compound; space group; functional; bulk modulus K [GPa]
SrLa; No. 187; DFT (PBEsol); 21
TaIrPtNi; No. 47; MACE-MPA-0 (machine-learned potential); 297
In2Al3N3P2; No. 160; DFT (PBEsol); 108
Sn3Ge3SeSTe4; No. 8; PET-OMat-S (machine-learned potential); 29
CaPdAlSi2; No. 119; HSE06 hybrid DFT; 100
HgZn2CdTe4; No. 6; PET-OMAD-S (machine-learned potential); 44
Ba2AuCu; No. 38; PET-MAD-S 1.6 (machine-learned potential); 29
InAl2P2As; No. 156; PET-MAD-S 1.6 (machine-learned potential); 70
Hf4CN3; P-3m1; PET-OMat-S (machine-learned potential); 231
Ga3AlSbAs3; No. 38; DFT (PBEsol); 63
MgLaPdAg; R3m; SevenNet-0 (machine-learned potential); 62
InGa3Sb4; No. 160; PET-OMat-S (machine-learned potential); 40